First-principles data

1. monoclinic ZrO2 (P21/c), Ta on Zr's site next to Y on Zr's site, charge +1, spin 1/2, about C1 symmetry, nucleus: O with 3 Zr at 2.03 to 2.18 Å, 2.77 Å from the atom with the most spin: r²SCAN on HSE06 geometries (remark: in a test radical the isotropic part was over 25% off the all-electron value) ¹⁷O isotropic hyperfine coupling constant -13.1 MHz, ¹⁷O anisotropic hfi parameter (A∥ − a)/2 -12.4 MHz
2. alpha-Al<sub>2</sub>O<sub>3</sub>, substitutional carbon on the oxygen site neighboring substitutional calcium on the aluminum site, charge -1, spin 1, about C1 symmetry, nucleus: O with 4 Al at 1.85 to 2.01 Å, 2.63 Å from the atom with the most spin: DD-PBE0 on HSE06 geometries ¹⁷O isotropic hyperfine coupling constant -12.7 MHz, ¹⁷O anisotropic hfi parameter (A∥ − a)/2 -3.95 MHz, ¹⁷O quadrupole coupling constant 2.71 MHz, integrated spin magnetization in the atom's Voronoi volume 0.047 electrons